DFT results

Compound, Symmetry, Method, Remark, Electron effective mass m* [m0]
K2HgGeSe4, I-42m, DFT (r2SCAN), -, 0.45
rhombohedral HfSc₂BaO₆, R3, DFT (PBEsol), -, 1.74
tetragonal Ti₂BaSrN₄, P4mm, DFT (r2SCAN), doubtful, 0.31
cubic NiScAs, F4̄3m, DFT (r2SCAN), doubtful, 1.01
rhombohedral Sn₂Pb₃Se₄Te, R3m, hybrid DFT (HSE06), -, 0.15
CdHgZn2Se4, R3m, hybrid DFT (HSE06), -, 0.09
SrBi2S4, R-3m, r2SCAN+rVV10, -, 0.31
tetragonal WZn₃N₄, I4̄2m, DFT (r2SCAN), -, 0.66
monoclinic SnSc₂S₄, C2/m, HISS, -, 0.39
orthorhombic CsH₂SI, Pmma, mBEEF, -, 0.51
cubic AuCaSrP, F4̄3m, DFT-LDA, -, 0.12
ZrSiC2, P3m1, AM05, doubtful, 0.24